Simulation summary

compound	space group	system	method	remark	highest zone-center phonon [cm-1]
Pd₃AgCu₂	P-3m1, #164	applied [11-20]–[0001] shear of +2.4%	GGA-PBEsol	without LO-TO splitting	254